Simulation summary

At the SevenNet-l3i5 (machine-learned potential) level, CrMo4V8 (C2/m) shows a ΔE_f of -0.08 eV atom⁻¹.
At the DFT-LDA level, Cu2AuY3Mg3 (P-62m) (remark: doubtful: it includes the strain energy of another functional's geometry) shows a ΔE_f of -0.35 eV atom⁻¹.
According to r2SCAN meta-GGA, Ga4As2PBi (P-42m) has a ΔE_f of -0.29 eV atom⁻¹.
According to HSE06 hybrid DFT, CrPS3Te (C2/m) (remark: doubtful: it includes the strain energy of another functional's geometry) has a ΔE_f of -0.48 eV atom⁻¹.